Simulation summary

A neutral Ta-on-Mo antisite (next to 6 Se) in Ta2Mo2Se5Te3 (P3m1) (36-atom cell) was studied in r2SCAN+rVV10, where its near-Fermi-level density of states (DOS, window half-width ≈ 0.4 eV) equals 0.373 states/eV per atom, its degree of spin polarisation around E$_{F}$ equals -1.64 % and its largest atomic spin magnetic moment equals 0.420 Bohr magnetons.